Computed values

[r2SCAN on HSE06 geometries] wurtzite AlN in P63mc, Ca on Al's site next to Li on Al's site, charge -2, spin 1/2, about Cs symmetry, nucleus: N with 4 Al at 1.86 to 1.92 Å, 2.81 Å from the atom with the most spin, mean of 2 alike: ¹⁴N quadrupole coupling constant e²qQ/h = -0.32 MHz, Voronoi spin population of the atom = 0.033 electrons